a Hf3ZnGa3(100) slab in C2/m (thickness t = 9.5 Å) was studied in WC (remark: doubtful: it includes the strain energy of another functional's geometry), where its E_surf equals 2.04 J/m².
Within optPBE-vdW, a NaCl-type NpAs(001) slab (thickness t = 5.7 Å) is found to have an E_surf of 0.92 J/m².
Within DFT-HSE06, a ZnSe(100) slab in Pmmn (thickness t = 8.0 Å) is found to have an E_surf of 0.31 J/m². Experiment gives ZnSe (F-43m) a surface energy of 0.6 J/m² ((110) face, fracture energy, fracture experiments).
The (010) surface of YIrGe in Pnma (6.4 Å film) was studied in PET-MAD-S 1.6 (machine-learned potential), where its E_surf equals 1.67 J/m².
a Ti4N3(100) slab in I4/mmm (thickness t = 6.3 Å) was studied in DFT-r2SCAN, where its E_surf equals 1.63 J/m².
a Zr2IrP(010) slab in P2_1/m (thickness t = 3.8 Å) was studied in PET-OMAD-S (machine-learned potential), where its E_surf equals 1.96 J/m².
Within DFT-HSE06, a Cu2CdIn2Se5(010) slab in Cm (thickness t = 6.2 Å) (remark: doubtful: it includes the strain energy of another functional's geometry) is found to have an E_surf of 0.46 J/m².
The (110) surface of LiZrRhPb in F-43m (11.5 Å film) was studied in DFT-r2SCAN, where its E_surf equals 1.45 J/m².